Sc2MgGaC (P4/mmm) by DFT-r2SCAN => cell volume per atom 17.3 Å³ per atom
Cs2CuHCl6 (I4/mmm, #139) by r2SCANh => cell volume per atom 27.5 Å³ per atom
YZrS2 (R-3m, #166) by DFT-r2SCAN => cell volume per atom 19.4 Å³ per atom
CsHgSbSe3 (Cmcm) by r2SCAN+rVV10 => cell volume per atom 31.0 Å³ per atom